1. Zr10Si7 (space group P-31m): r2SCAN elastic constant (C11) 268 GPa, elastic constant (C12) 82.0 GPa, elastic constant (C13) 69.1 GPa, elastic constant (C33) 234 GPa, elastic constant (C44) 74.5 GPa, elastic constant (C15) 14.4 GPa
2. CrV₂S₆ (space group P2/c): r2SCAN+rVV10 elastic constant (C11) 43.2 GPa, elastic constant (C12) 13.1 GPa, elastic constant (C13) 36.1 GPa, elastic constant (C22) 108 GPa, elastic constant (C23) 17.1 GPa, elastic constant (C33) 76.9 GPa
3. Ti₄Pt₅Zn (space group P4/mmm): r2SCAN elastic constant (C11) 383 GPa, elastic constant (C12) 79.5 GPa, elastic constant (C13) 153 GPa, elastic constant (C33) 328 GPa, elastic constant (C44) 109 GPa, elastic constant (C66) 54.7 GPa
4. YCu2Ga5 (space group Immm): r2SCAN elastic constant (C11) 152 GPa, elastic constant (C12) 61.4 GPa, elastic constant (C13) 53.0 GPa, elastic constant (C22) 189 GPa, elastic constant (C23) 70.4 GPa, elastic constant (C33) 147 GPa